La3ScO6 (space group #148), temp. 300 K / DFT-r2SCAN / median free path (heat carriers): 68 nm / median speed (heat carriers): 2.6 km/s / median lifetime (heat carriers): 21 ps
Nb5B6 (space group #65), temp. 600 K / DFT-r2SCAN / median free path (heat carriers): 76 nm / median speed (heat carriers): 4.0 km/s / median lifetime (heat carriers): 19 ps
C40 CrSi2 (space group P6222), at 300 K / DFT-r2SCAN / median free path (heat carriers): 39 nm / median speed (heat carriers): 4.9 km/s / median lifetime (heat carriers): 8.9 ps
Mg2Co3CrS8 (space group R-3m), at 300 K / DFT-r2SCAN / median free path (heat carriers): 140 nm / median speed (heat carriers): 3.5 km/s / median lifetime (heat carriers): 31 ps
Mg5ZnO6 (space group #12), temp. 300 K / DFT-r2SCAN / median free path (heat carriers): 76 nm / median speed (heat carriers): 5.3 km/s / median lifetime (heat carriers): 12 ps
CaCuN (space group #131), temp. 300 K / DFT-r2SCAN / median free path (heat carriers): 14 nm / median speed (heat carriers): 3.0 km/s / median lifetime (heat carriers): 5.1 ps
GeSbS (space group #52), temp. 300 K / r²SCAN+rVV10 / median free path (heat carriers): 68 nm / median speed (heat carriers): 1.5 km/s / median lifetime (heat carriers): 46 ps
MgCdZn2Se4 (space group I-42m), at 300 K / r²SCAN+rVV10 / median free path (heat carriers): 110 nm / median speed (heat carriers): 2.0 km/s / median lifetime (heat carriers): 52 ps
Sr2GaNbO6 (space group #12), temp. 300 K / DFT-r2SCAN / median free path (heat carriers): 3.6 nm / median speed (heat carriers): 3.1 km/s / median lifetime (heat carriers): 1.4 ps
Ba2MgC6O6N6 (space group R-3), at 600 K / DFT-r2SCAN / median free path (heat carriers): 14 nm / median speed (heat carriers): 2.9 km/s / median lifetime (heat carriers): 3.5 ps
Ca2MnFeO5 (space group Pnma), at 600 K / r²SCAN+U / median free path (heat carriers): 11 nm / median speed (heat carriers): 3.4 km/s / median lifetime (heat carriers): 2.6 ps
Sb2S3 (space group #14), temp. 600 K / r²SCAN+rVV10 / median free path (heat carriers): 9.5 nm / median speed (heat carriers): 1.5 km/s / median lifetime (heat carriers): 6.1 ps
Ba2MnO3F (space group #129), temp. 300 K / r²SCAN+U / median free path (heat carriers): 12 nm / median speed (heat carriers): 2.3 km/s / median lifetime (heat carriers): 5.1 ps
Ba2SrSi6O12N2 (space group P-3), at 300 K / DFT-r2SCAN / median free path (heat carriers): 15 nm / median speed (heat carriers): 2.5 km/s / median lifetime (heat carriers): 6.4 ps
Be4TeO7 (space group #216), temp. 600 K / DFT-r2SCAN / median free path (heat carriers): 37 nm / median speed (heat carriers): 4.5 km/s / median lifetime (heat carriers): 8.9 ps
ZnIn2Te3S (space group #1), temp. 600 K / r²SCAN+rVV10 / median free path (heat carriers): 37 nm / median speed (heat carriers): 1.7 km/s / median lifetime (heat carriers): 19 ps